Compound	System	Theory	Remark	Net Ru growth per cycle (100 °C) [atoms/nm²]	Net Ru growth per cycle (200 °C) [atoms/nm²]	Net Ru growth per cycle (300 °C) [atoms/nm²]
Ru(CH2CHCH2)2(cod)/O3 thermal ALD process for Ru on Ru(0001)	doses: 10 Pa for 2 s then 100 Pa for 10 s, with 5 s purges, cod: 1,5-cyclooctadiene	a mean-field microkinetic model on rev-vdW-DF2 (worse than guessing on published processes)	this model missed its lab check; the model has no sink for the precursor's carbon, so any that stays limits growth; no growth of Ru, with solid RuO2 favoured; that may be false, as this functional puts deposition too far uphill	0.00	0.00	0.00